Simulation summary

When pyridine adsorbed on amorphous SiO2 with 4.1 Si-CH3 per nm² (coverage 0.69 per nm², intact) is calculated with ωB97M-V//r2SCAN+rVV10 (remark: not checked against measurements; one small patch, and a learned potential made the glass), the electronic adsorption energy ΔE_ads, exothermic negative is -0.72 eV.